Relaxed structures from a DFT study of the etch step (*Ge)(*Si)(*SiH)GeH + HCl(g) → (*Si)(*SiH)GeHCl + *GeH (HCl breaking the Ge-Ge back bond) on Si0.5Ge0.5(100)-(2×1), with one H on each dimer atom

They can include metastable forms, forms that only their symmetry keeps from distorting, and reference structures, such as a clean host or a free molecule. Many lattices were held, and may come from another functional. Learned potentials proposed many of the starting structures, and made any amorphous part.

A slab (1 Cl, 28 Ge, 25 H and 28 Si atoms), relaxed in r2SCAN+rVV10 with the first 32 atoms held:
82
Lattice="11.0667 0 0 0 11.0667 0 0 0 25" pbc="T T F"
H 3.598 0.842 6.015
H 9.121 0.841 6.005
H 4.704 1.916 6.021
H 10.257 1.954 6.036
H 0.807 3.582 6.037
H 6.372 3.599 6.016
H 1.93 4.685 6.029
H 7.483 4.721 6.046
H 9.133 6.326 6.044
H 3.584 6.371 6
H 4.724 7.489 6.036
H 10.237 7.505 6.044
H 0.831 9.102 6.049
H 6.342 9.119 6.042
H 1.928 10.234 6.016
H 7.467 10.225 6.018
Ge 2.767 0 6.959
Ge 8.3 0 6.959
Si 0 2.767 6.959
Ge 5.533 2.767 6.959
Ge 2.767 5.533 6.959
Si 8.3 5.533 6.959
Si 0 8.3 6.959
Si 5.533 8.3 6.959
Si 1.383 1.383 8.343
Ge 6.917 1.383 8.343
Si 4.15 4.15 8.343
Ge 9.683 4.15 8.343
Si 1.383 6.917 8.343
Si 6.917 6.917 8.343
Ge 4.15 9.683 8.343
Ge 9.683 9.683 8.343
Si 2.735 2.777 9.66
Si 0.048 5.521 9.697
Ge 5.531 5.55 9.724
Ge 2.758 8.283 9.748
Si 8.242 8.306 9.703
Si 5.545 11.045 9.731
Ge 0.006 0.047 9.766
Ge 8.334 2.743 9.791
Ge 4.113 1.369 11.024
Ge 9.672 6.919 10.999
Si 1.359 4.086 11.069
Si 6.943 4.186 11.053
Si 1.417 9.718 11.071
Si 9.717 1.393 11.233
Ge 4.158 6.927 11.241
Ge 6.874 9.661 11.215
Ge 5.558 2.789 12.354
Si 8.274 5.568 12.365
Ge 0.017 8.343 12.375
Si 2.752 11.051 12.433
Ge 2.73 5.406 12.52
Si 0.028 2.79 12.558
Ge 8.36 11.046 12.648
Si 5.491 8.308 12.737
Si 1.445 1.359 13.833
Ge 9.639 4.265 13.849
Ge 1.281 6.85 13.799
Ge 6.887 1.484 13.912
Ge 4.249 4.101 13.927
Si 7.006 6.855 13.882
Si 9.815 9.606 13.942
Si 4.068 9.837 13.986
H 2.318 7.71 14.518
Si 5.073 0.555 15.112
Ge 3.283 2.235 15.148
Si 6.075 5.094 15.13
Si 10.571 6.04 15.145
Ge 7.802 3.353 15.17
Ge 8.842 7.775 15.158
Si 0.361 10.809 15.156
Ge 2.43 9.731 15.839
H 10.861 0.335 16.405
H 5.44 0.175 16.506
H 5.706 5.487 16.52
H 10.942 5.613 16.521
H 2.86 2.582 16.593
H 8.211 2.986 16.614
H 8.425 8.146 16.597
H 2.996 10.723 16.883
Cl 2.214 7.986 17.152
